DFT results

- otherwise H-passivated Si(001)-(2×1) surface, band of the antisymmetric Si-H stretch of SiH3 bonded to Si (2 modes per cell) at the reacting site after the step SiH3Cl(g) → SiH3* + Cl* (at the two atoms of one dimer (bare Si and bare Si)), 2.4 nm² cell: r2SCAN+rVV10 (remark: not checked against measurements; the product may have lower forms) IR band intensity per simulation cell (electric field along the surface normal) 9.6 km/mol
- 4H-SiC(000-1), with one H on each top C atom, after replacing 6.1 H per nm² by F, removal of one surface atom as SiF4(g), 0.98 nm² cell: rev-vdW-DF2//r2SCAN+rVV10 (remark: not checked against measurements; a rebuilt layer, which a real surface needn't reach; an upper bound; on the hexagonally stacked one of this polytype's two terraces) E_removal (easiest site found, any ligands from the surface) 8.61 eV
- amorphous InGaZnO_x (In/Ga/Zn molar ratio 2/3/1), Zn atom (with a share of the trapped electrons; neighbours O at 1.95, 1.96 and 2.34 Å; nearest metal In at 2.53 Å; 0.93 Å from the defect) at an O vacancy with one H 2.9 Å away (charge -1; as H on metal; the missing O was bonded to 2 In and 2 Ga; the metals nearest to the vacant site are Zn at 0.9 Å, In at 2.2 Å, In at 2.4 Å, Ga at 2.6 Å and Zn at 3.4 Å): DFT (r2SCAN) (remark: such values missed their lab check; a learned potential made the glass; metals trap two of the electrons, and in HSE06 such forms are almost never as stable as charge +1; the sign means little, as η is near 1) ⁶⁷Zn C_Q -31.6 MHz, quadrupolar asymmetry parameter ηQ 0.97
- Ge vacancy near the Al2O3/Ge(001) interface, 3.3 Å into the Ge from interface 1, the upper (001) face of Ge against Al2O3, at a site bonded to 4 Ge, Fermi level at the VBM of Ge, against Ge: DFT (r2SCAN) (remark: one site in one model; includes a wider rearrangement of the stack; its rebonding leaves an atom further out short of a bond; not converged with the cell's size; not checked against measurements) defect formation energy E_f for q = 0 1.68 eV